DFT results

We ran PET-OMat-S (machine-learned potential) on rutile vanadium(IV) oxide(100) surface (P42/mnm) (4.5 Å thick film) and found that its surface energy is 1.0 J/m2.

We ran PBE+D3(BJ) on a Sb-on-Bi substitution (site 2 of 3) in nevskite (bismuth monoselenide) (P-3m1) (site fraction 1/18) and found that its substitution energy E_sub is 0.3 eV.

When the (110) surface of rock-salt LaSe (Fm-3m) (8.5 Å film) is calculated with r²SCAN, the surface energy is 1.0 J/m2.

When a neutral Ga-on-In antisite (site 3 of 5) in In5GaP6 (P3m1) (36-atom cell, from the pure elements) is calculated with SevenNet-l3i5 (machine-learned potential), the ΔEf is -0.4 eV.

We ran GGA-PBE on La substituting for Sr in Sr2ZnBi2 (Ibam) (25% La) (remark: doubtful) and found that its average DOS within approximately ±0.4 eV of the Fermi level is 0.294 states/eV per atom.

When a neutral In vacancy (site 2 of 4) in In4Ga3AlN8 (P3m1) (48-atom cell, from the pure elements) is calculated with MACE-MPA-0 (machine-learned potential), the ΔEf is 5.4 eV.

When AlScYN3 (C2/c) is calculated with GGA-PBE, the computed Eg is 0.6 eV.

When In2SeS (R3m) is calculated with PBE+D3(BJ), the me* is 0.10 m_e.